DFT results

compound  symmetry  system  theory  remark  result
monoclinic ordered K0.5Na0.5InI2  No. 10  -  LDA  -  calculated largest gap near EF 2.036 eV; calculated energy separation between the highest filled and lowest empty states 2.036 eV
NbWSi3C5  P3m1  P substituting for C (site 4 of 5), 1 in 20  WC  -  DOS within ~0.4 eV of EF 0.346 states/eV per atom
MgZn3Se3Te  P3m1  I substituting for Te, 1 in 4  r²SCAN  -  substitution energy 1.4 eV
trigonal TaW3Se7Te  No. 156  neutral selenium monovacancy (site 6 of 7), 48-atom cell  r2SCAN+rVV10  -  DOS within ~0.4 eV of EF 0.262 states/eV per atom
rhombohedral NaZr2AsTe2  No. 166  neutral native tellurium interstitial, 24-atom cell  r²SCAN  -  largest host-atom relaxation distance 0.662 Å
triclinic Ca3MgHg4As4  No. 1  -  MACE-MPA-0 (machine-learned potential)  -  Hill shear modulus 11.73 GPa; E_Hill 31.92 GPa; highest Γ-point phonon frequency of the simulation cell 194.2 1/cm; Poisson's ratio νH in the Hill approximation 0.360; aggregate compressional wave velocity VP 2.839 km s⁻¹; polycrystalline transverse sound velocity 1.327 km s⁻¹
trigonal InAl5Sb6  No. 156  -  r²SCAN  -  lattice constant a 4.413 Å; c lattice constant 21.61 Å
Y4Ru3Ni  -  slab cut parallel to the (100) plane, about 7 Å thick ({110} on the underlying cubic axes), with Co for the outermost Ni  GGA-PBEsol  -  work function φ 3.9 eV
Ta2AlC MAX phase  No. 194  neutral boron interstitial defect, 32-atom cell, from the pure elements  LDA  doubtful: it includes the strain energy of another functional's geometry  defect formation energy 1.9 eV
trigonal ordered YPt2In0.5Al0.5  No. 164  (10-10) surface plane, 11.5 Å film  WC  -  work function φ 3.4 eV
hexagonal Zr3RhCo2Ga3  No. 189  (10-10) surface plane, 12.0 Å film  HSEsol  -  calculated band-gap energy 0.0 eV
tetragonal SrGaAlS4  No. 125  mercury incorporated on the aluminum sublattice, 1 in 4  GGA-PBEsol  doubtful  net spin magnetic moment per cell 0.159 Bohr magnetons; largest single-site spin moment (m_max) 0.020 Bohr magnetons